Simulation summary

r2SCAN predicts that Zr2Ni2Zn3 [#12] has an interband contribution to ε2 at 0.5 eV of 78, an interband contribution to ε2 at 0.75 eV of 57, an interband contribution to ε2 at 1 eV of 44, an interband contribution to ε2 at 1.25 eV of 37, an interband contribution to ε2 at 1.5 eV of 31 and an interband contribution to ε2 at 2 eV of 19. r2SCAN gives La5Au3Al17 [#107] an interband contribution to ε2 at 3 eV of 17 and an interband contribution to ε2 at 5 eV of 7.2. r2SCAN predicts that Mo2RuAl [#71] has an interband contribution to ε2 at 3 eV of 25 and an interband contribution to ε2 at 5 eV of 12. r2SCAN predicts that Ca2Zn3Al5 [#115] has an interband contribution to ε2 at 3 eV of 19 and an interband contribution to ε2 at 5 eV of 4.5. r2SCAN gives Ba2PdPt3As4 [P-4m2] an interband contribution to ε2 at 0.5 eV of 40, an interband contribution to ε2 at 0.75 eV of 28, an interband contribution to ε2 at 1 eV of 25, an interband contribution to ε2 at 1.25 eV of 24, an interband contribution to ε2 at 1.5 eV of 17 and an interband contribution to ε2 at 2 eV of 8.7. r2SCAN gives LaPtAl [#57] an interband contribution to ε2 at 3 eV of 10 and an interband contribution to ε2 at 5 eV of 8.8. r2SCAN predicts that Tl8Bi [#139] has an interband contribution to ε2 at 3 eV of 8.6 and an interband contribution to ε2 at 5 eV of 3.8. r2SCAN gives CaPd3Pt2 [P6/mmm] an interband contribution to ε2 at 3 eV of 9.2 and an interband contribution to ε2 at 5 eV of 5.6. r²SCAN+rVV10 predicts that Ca5Au2Sb5 [C2/m] has an interband contribution to ε2 at 3 eV of 14 and an interband contribution to ε2 at 5 eV of 6.6. r2SCAN gives Sr2Ni4SnGe3 [#115] an interband contribution to ε2 at 3 eV of 7.5 and an interband contribution to ε2 at 5 eV of 6.4. r²SCAN+rVV10 predicts that LaAsSe [#64] has an interband contribution to ε2 at 0.5 eV of 22, an interband contribution to ε2 at 0.75 eV of 18, an interband contribution to ε2 at 1 eV of 15, an interband contribution to ε2 at 1.25 eV of 12, an interband contribution to ε2 at 1.5 eV of 6.5 and an interband contribution to ε2 at 2 eV of 5.6. r2SCAN predicts that Ca2Pt3Ge5 [#72] has an interband contribution to ε2 at 0.5 eV of 64, an interband contribution to ε2 at 0.75 eV of 41, an interband contribution to ε2 at 1 eV of 35, an interband contribution to ε2 at 1.25 eV of 33, an interband contribution to ε2 at 1.5 eV of 22 and an interband contribution to ε2 at 2 eV of 16.